First-principles data

compound & case & theory & remark & strain-induced change in formation energy of the defect in charge state +1 with the Fermi level at the valence band maximum, most favourable orientation, (001) biaxial strain of +2% [meV] \\
\hline
cubic yttria & Sc_Y center, ground-state configuration in each charge state & hybrid DFT (HSE06) & the supercell may bias an open shell's anisotropy; it may have changed its form; not checked against measurements & 20 \\